FeB2O4 (#5), double counting: following, kelvin: 600 by PBEsol+DMFT at 600 K, paramagnetic => largest long-lived local moment along one axis in paramagnetic DMFT 3.9 μ_B, largest instantaneous local magnetic moment along one axis from DMFT 3.89 μ_B
L21 Pd2HfAl by PBE => net spin moment 0.0 Bohr magnetons per atom
Sc2AlC2Cl (#160) by r2SCAN+rVV10 => density ρ 3.41 g/cm^3, decomposition energy (negative if stable) 79 meV per atom, crystal binding energy relative to isolated atoms 5.88 eV/atom
TaSiTe (P4/nmm) by r2SCAN+rVV10 => decomposition energy (negative if stable) 57 meV per atom, Fermi-level density of states 0.39 per eV per atom
Th3CoNi2Ga3 (#189) by r2SCAN => shear elastic modulus 45 GPa, Young's modulus of elasticity 118 GPa
Gd4Pd9Sn3 (#221) by r2SCAN => density ρ 10.48 g/cm^3, decomposition energy (negative if stable) 97 meV per atom, crystal binding energy relative to isolated atoms 4.69 eV/atom, Fermi-level density of states 0.58 per eV per atom
AuPClF3 (#11) by r2SCAN+D4 => calculated min. direct gap 3.95 eV
BaAuSi (#194) by r2SCAN => bulk modulus B_0 61 GPa